Calculated properties

r2SCAN gives Lu15 O24 Zr1 in C2 a magnetic moment per atom of 0.00 μB per atom.
r2SCAN predicts that Ge1 Pd2 Sn1 Zr2 in Pm has a ΔEf of -0.84 eV per atom.
r2SCAN predicts that La1 O9 Te2 Tl3 in P6_3/mmc has a La 4f PDOS per atom integrated over occupied states of 0.2, a normalized first moment of the occupied La 4f projected density of states about the VBM of -2.15 eV, a Te 5s PDOS per atom integrated over occupied states of 0.7, a normalized first moment of the occupied Te 5s projected density of states about the VBM of -9.31 eV, a Te 5p PDOS per atom integrated over occupied states of 1.3 and a normalized first moment of the occupied Te 5p projected density of states about the VBM of -5.22 eV.
r2SCAN gives Dy3 Fe1 Ga1 Se7 in P6_3 a largest sphere-integrated spin magnetic moment (4f moments omitted) of 3.36 Bohr magnetons, a mean spin splitting ⟨ΔEs⟩ of the filled bands (topmost 1 eV) of 0.023 eV, an avg. spin splitting (CBM to CBM + 1 eV) of 0.010 eV and a relative energy of the lowest-lying non-altermagnetic spin structure (lowest altermagnet taken as zero) of -0.1 meV per magnetic atom.
r2SCAN predicts that Nb4 Ta1 Ti3 in Immm has a d ln M/d ln V of 3.72 and a bulk modulus of elasticity of 146 GPa.
r2SCAN predicts that Ga1 Pt2 Rh1 in Fmmm has an EFG Vzz (Rh) of -3.41 ×10²¹ V/m², a η of the EFG at Rh of 0.28, an EFG Vzz (Ga) of -5.22 ×10²¹ V/m², a η of the EFG at Ga of 0.07, an absolute value of eQV_zz/h at the gallium nucleus of 21.6 MHz and a highest-frequency Ga NQR line of 10.8 MHz.
r2SCAN predicts that LiAgC2 in P-6m2 has an electron density-of-states effective mass of 0.80 mₑ, an effective density of states in the conduction band at room temperature of 1.8e+19 cm⁻³, an energy separation to the next conduction band of 3.20 eV, a hole effective mass of 1.3 mₑ, a hole density-of-states effective mass of 2.1 mₑ and a NV (300 K) of 7.9e+19 cm⁻³.
r2SCAN predicts that Ni4 Pt5 in I4/mmm has a mean atoms-in-molecules (AIM) charge on Ni of 0.42 e and a mean atoms-in-molecules (AIM) charge on Pt of -0.33 e.
r2SCAN predicts that Ge11 Ni18 Sc6 in Immm has a cell volume per atom of 13.1 Å3/atom.
r2SCAN gives Ba2 In1 Pd3 Sn4 in P-4m2 a closest Pd–Sn contact distance of 2.71 Å, a closest In–Sn contact distance of 2.87 Å and a closest Ba–Sn contact distance of 3.58 Å.
r2SCAN+U predicts that K1 O7 Si2 U1 in P4/mbm has a C11 of 221 GPa, a C12 of 116 GPa, a C13 of 37.9 GPa, a C33 of 197 GPa, a C44 of 31.4 GPa and a C66 of 52.2 GPa.
r2SCAN gives Fe1 Mo1 V2 in P4/mmm a colour parameter L* of 81, a CIELAB a* (+ red, − green) of -2, a CIELAB b* of 1 and a CIELAB chroma C* of 2.
r2SCAN+U predicts that Ba1 O7 Rb2 U2 in I4/mmm has a magnetic moment per atom of 0.00 μB per atom.
r2SCAN predicts that B2 Ni7 Y3 in P6_3/mmc has a R(450 nm) of 53 %, a R(550 nm) of 53 %, a R(633 nm) of 58 % and a R(650 nm) of 59 %.
r2SCAN predicts that O6 Se2 Ti1 in P2_1/c has an electron mass 3° off the a-axis of 1.5 mₑ, an electron effective mass along b of 1.6 mₑ and an electron m* at 3° relative to the a–b plane normal of 4.4 mₑ.
r2SCAN predicts that clathrate-I Sr4Si23 has a N(EF) of 0.43 per eV per atom.
r2SCAN gives Mg5 Ni1 Pt6 in Immm a mean Bader atomic volume of magnesium of 5.0 Å^3, a mean Bader atomic volume of nickel of 11.5 Å^3 and a mean Bader atomic volume of platinum of 23.9 Å^3.
r2SCAN+rVV10 gives Ag1 Br3 Cl1 Cs2 in Amm2 a magnetic moment per atom of 0.00 μB per atom.
r2SCAN+U+rVV10 predicts that IrVI6 in P-31m has an Ir 5d PDOS per atom integrated over occupied states of 7.8, a normalized first moment of the occupied Ir 5d projected density of states about the VBM of -2.50 eV, a V 3d PDOS per atom integrated over occupied states of 3.6, a normalized first moment of the occupied V 3d projected density of states about the VBM of -1.90 eV, an I 5p PDOS per atom integrated over occupied states of 5.2 and a normalized first moment of the occupied I 5p projected density of states about the VBM of -2.30 eV.
r2SCAN predicts that Au1 Ga1 Y2 in P4/mmm has a N(EF) of 0.48 per eV per atom.
r2SCAN gives Ag4 Au3 Pt2 in C2/m a real part of the dielectric function at 633 nm of -9.6 and an imaginary part of the dielectric function at 633 nm of 15.
r2SCAN gives Na1 O5 Si1 Ta1 in C2/c a Ta 5d PDOS per atom integrated over occupied states of 2.3, a normalized first moment of the occupied Ta 5d projected density of states about the VBM of -3.62 eV, a Si 3p PDOS per atom integrated over occupied states of 0.9, a normalized first moment of the occupied Si 3p projected density of states about the VBM of -3.94 eV, an O 2p PDOS per atom integrated over occupied states of 5.1 and a normalized first moment of the occupied O 2p projected density of states about the VBM of -2.22 eV.
When Cd1 Li2 Se4 Sn1 (orthorhombic) is measured, the density is 4.511 g/cm³ (calculated from X-ray cell). r2SCAN+rVV10 predicts that Cd1 Li2 Se4 Sn1 in Pna2_1 has a convex hull distance ΔE_hull of 0.0 meV per atom, an E_coh of 3.27 eV per atom, a mass density of 4.48 g/cm3 and a formation energy per atom including spin-orbit coupling of -0.910 eV per atom.
r2SCAN+rVV10 predicts that FrFeSe2 in C2/c has an electron effective mass me* along the c direction of 2.1 mₑ, an electron effective mass perpendicular to the bc plane of 9.3 mₑ and an electron effective mass along b of 26 mₑ.